Calculated properties

Within PBE+D3(BJ), Cl substituting for S (next to 3 W) in NbWS4 (P-6m2) (under +3% of biaxial strain in the (0001) plane, 6.25% Cl) is found to have a density of electronic states g(E) within roughly 0.4 eV on either side of the Fermi level of 0.424 states/eV per atom.
Hg3PbS4 (Pm-3m) was studied in SCAN, where its density of electronic states g(E) within roughly 0.4 eV on either side of the Fermi level equals 0.223 states/eV per atom.
Ta substituting for Nb in NbWS2Te2 (P3m1) (25% Ta) was studied in r2SCAN (remark: doubtful: the cells may differ in a second way, such as a distortion that only some of them made, so their differences needn't come from the stated change), where its density of electronic states g(E) within roughly 0.4 eV on either side of the Fermi level equals 0.382 states/eV per atom.
Within vdW-DF-cx, Zn substituting for Ni (site 3 of 3) in PdNi3Si4 (Pm) (8.33% Zn) is found to have a density of electronic states g(E) within roughly 0.4 eV on either side of the Fermi level of 0.306 states/eV per atom.
Within PBE, Be24HfMn (C2/m) is found to have a density of electronic states g(E) within roughly 0.4 eV on either side of the Fermi level of 0.207 states/eV per atom, a spin polarization near the Fermi level of -1.44 % and a largest single-site spin moment (m_max) of 2.337 μB.
Within PBEsol, rock-salt NbC (Fm-3m) (remark: doubtful) is found to have a density of electronic states g(E) within roughly 0.4 eV on either side of the Fermi level of 0.364 states/eV per atom.
Within r²SCAN+SOC, Ga substituting for B in Mo3B2 (P4/mbm) (1 in 12) is found to have a density of electronic states g(E) within roughly 0.4 eV on either side of the Fermi level of 0.503 states/eV per atom.
A silver dopant on an iridium site (site 2 of 2) in PaIr₃ (P4/mmm) (+2.4% biaxial strain in the (001) plane, 1/24 doping) was studied in PBEsol, where its density of electronic states g(E) within roughly 0.4 eV on either side of the Fermi level equals 0.557 states/eV per atom.
Within LDA, BaSrNb2O6 (P4/mmm) is found to have a density of electronic states g(E) within roughly 0.4 eV on either side of the Fermi level of 0.245 states/eV per atom.
Within PW91, Sr4Hf4Pb4BiAs (P1) is found to have a density of electronic states g(E) within roughly 0.4 eV on either side of the Fermi level of 0.651 states/eV per atom.
Hf₃Zr₂Sn (Pmm2) was studied in PBEsol, where its density of electronic states g(E) within roughly 0.4 eV on either side of the Fermi level equals 0.941 states/eV per atom.
Within PBEsol, Bi substituting for S in AgInSSe (R3m) (1 in 7) (remark: doubtful) is found to have a density of electronic states g(E) within roughly 0.4 eV on either side of the Fermi level of 0.302 states/eV per atom.
Within r2SCAN, Pt₃PdSi₄ (Pm) is found to have a density of electronic states g(E) within roughly 0.4 eV on either side of the Fermi level of 0.249 states/eV per atom.
Ti (Fm-3m) was studied in PBE, where its density of electronic states g(E) within roughly 0.4 eV on either side of the Fermi level equals 1.704 states/eV per atom.
Within PBE, Fe₄Co₃Ni (I4/mmm) is found to have a density of electronic states g(E) within roughly 0.4 eV on either side of the Fermi level of 0.921 states/eV per atom, a spin polarization near the Fermi level of -66.79 % and a largest single-site spin moment (m_max) of 2.796 μB.
A carbon dopant on a boron site (next to 2 B, 3 Fe and 4 Ni) in FeNiB₂ (Pmn2₁) (1 out of 16) was studied in r²SCAN+rVV10, where its density of electronic states g(E) within roughly 0.4 eV on either side of the Fermi level equals 0.473 states/eV per atom, its spin polarization near the Fermi level equals -13.01 %, its total magnetic moment per cell equals 11.96 μB and its largest single-site spin moment (m_max) equals 1.643 μB.
Sc₂AlRu₃ (P3̄m1) was studied in revPBE, where its density of electronic states g(E) within roughly 0.4 eV on either side of the Fermi level equals 0.860 states/eV per atom.
Within PBE, Al substituting for Si (next to 1 C) in GeSi3C3Sn (P3m1) (1 in 12) is found to have a density of electronic states g(E) within roughly 0.4 eV on either side of the Fermi level of 0.135 states/eV per atom.
Sb substituting for Si (next to 2 Mo, 6 Si, 3 Ti and 1 W) in Ti2WMoSi4 (Pmm2) (25% Sb) was studied in r2SCAN, where its density of electronic states g(E) within roughly 0.4 eV on either side of the Fermi level equals 0.540 states/eV per atom.
ReMoO6 (P4mm) was studied in PBE (remark: doubtful), where its density of electronic states g(E) within roughly 0.4 eV on either side of the Fermi level equals 0.166 states/eV per atom.
An indium dopant on a silver site in AuAg₂ (P3̄m1) (x_In = 12.5%) was studied in PBEsol, where its density of electronic states g(E) within roughly 0.4 eV on either side of the Fermi level equals 0.264 states/eV per atom.
Within PBEsol, NiCoIrSi₆ (Imm2) is found to have a density of electronic states g(E) within roughly 0.4 eV on either side of the Fermi level of 0.255 states/eV per atom and a mixing energy relative to NiCo₂Si₆ and NiIr₂Si₆ in the Immm structure of 6.107 meV per atom.
An iodine dopant on a selenium site in Cu₃SbSe₄ (I4̄2m) (1 out of 16) was studied in r2SCAN, where its density of electronic states g(E) within roughly 0.4 eV on either side of the Fermi level equals 0.428 states/eV per atom.
B substituting for Si (next to 4 C) in Si4C3Ge (Pm) (1 in 16) was studied in PBE, where its density of electronic states g(E) within roughly 0.4 eV on either side of the Fermi level equals 0.085 states/eV per atom.
A neutral vacant germanium site (site 2 of 3) in Ge₃Si₂C₃ (P3m1) (supercell size: 32 atoms) was studied in PBEsol, where its density of electronic states g(E) within roughly 0.4 eV on either side of the Fermi level equals 0.146 states/eV per atom.
A silicon dopant on an aluminum site (next to 6 Al and 6 Nb) in TiNbAlC (P6̄m2) (1 out of 8) was studied in PBEsol, where its density of electronic states g(E) within roughly 0.4 eV on either side of the Fermi level equals 0.379 states/eV per atom.
Within vdW-DF-C09, Lu substituting for La in LaMn2Li3 (P6/mmm) (1 in 6) is found to have a density of electronic states g(E) within roughly 0.4 eV on either side of the Fermi level of 0.841 states/eV per atom, a total magnetic moment per cell of 0.015 μB and a largest single-site spin moment (m_max) of 3.420 μB.
Within PBEsol, SrCaZr₂Al₈ (Cm) is found to have a density of electronic states g(E) within roughly 0.4 eV on either side of the Fermi level of 0.482 states/eV per atom.
A platinum dopant on a copper site in RuCuAl₄ (P4/mmm) (x_Pt = 25%) was studied in r2SCAN, where its density of electronic states g(E) within roughly 0.4 eV on either side of the Fermi level equals 0.329 states/eV per atom.
Within optB86b-vdW, Ti₃ZrCrN₅ (Cm) (remark: doubtful: the k-mesh, or the interpolation on it, may be too coarse) is found to have a density of electronic states g(E) within roughly 0.4 eV on either side of the Fermi level of 0.463 states/eV per atom.
Zn substituting for Li in LiMnAs (P4/nmm) (1 in 8) was studied in LDA (remark: doubtful), where its density of electronic states g(E) within roughly 0.4 eV on either side of the Fermi level equals 0.357 states/eV per atom.
An ultrathin sheet of HfNb₃S₈ was studied in PBE (remark: doubtful), where its density of electronic states g(E) within roughly 0.4 eV on either side of the Fermi level equals 0.621 states/eV per atom.